DFT results

* low-cristobalite SiO₂(101) carrying 4.9 single (Q³) SiOH groups per 100 Å², reaction O-Ta(NMe2)4* → O-TaH(NMe2)3* + MeN=CH2 (β-hydride elimination; following O-H* + Ta(NMe2)5 → O-Ta(NMe2)4* + HNMe2; the grafted Ta is bonded to one O of the surface), lateral cell size 1.63 nm²: transition-state theory on HSE06-D3(BJ)//r2SCAN+rVV10 with a ωB97M-V cluster correction (remark: not checked against measurements; a lower path may exist; the products lie above the transition state; the saddle may be that of another motion) log₁₀(k/s⁻¹) for barrier crossing at 100 °C -8.9, log₁₀(k/s⁻¹) for barrier crossing at 200 °C -4.2, log₁₀(k/s⁻¹) for barrier crossing at 300 °C -1.1, log₁₀(k/s⁻¹) for barrier crossing at 400 °C 1.0